Simulation summary

hydrogen-terminated Si(001) 2×1 surface, band of the rock of SiH2 bonded to two Si (mixed with the rock of GeH2 bonded to two Si; one mode per cell) at the reacting site before the step H* + H* → H2(g) (with one atom from each of two neighbouring top atoms that aren't dimerised (SiH-H and GeH-H); each site atom also has an outer H), 2.4 nm² supercell
functional: DFT (PBEsol)
remark: not checked against measurements; less sure, as it couples to atoms that were held; rough, from few k-points
infrared intensity (per cell, summed over both in-plane directions): 3.7 km/mol

α-cristobalite SiO2(101) with 4.9 single silanols per nm², band of the symmetric N-H stretch of NH2 bonded to Hf (one mode per cell) at the reacting site after the step O-HfCl3* + NH3 → O-HfCl2(NH2)* + HCl (earlier: HfCl4 binds at O-H and loses Cl as HCl), 1.6 nm² cell
functional: rev-vdW-DF2
remark: not checked against measurements; the product may have lower forms
infrared intensity (per cell, field normal to the surface): 1.5 km/mol

fluorinated α-Al2O3(0001), with 5.1 terminal F and 5.1 bridging F per nm², band of the Al-F stretch of F bonded to Al (mixed with the motion of the slab's own bonds; 7 modes per cell), 1.4 nm² supercell
functional: rev-vdW-DF2
remark: not checked against measurements
infrared intensity (per cell, field normal to the surface): 490 km/mol

hydroxyl-terminated monoclinic HfO<sub>2</sub>(-111) with 2.3 terminal and 2.3 bridged OH per nm², band of the O-H stretch of OH bonded to Hf (2 modes per cell) at the reacting site before the step Mo(CO)6 → Mo(CO)5* + CO, 1.3 nm² supercell
functional: DFT (PBEsol)
remark: not checked against measurements; rough, from few k-points
infrared intensity (per cell, summed over both in-plane directions): 21 km/mol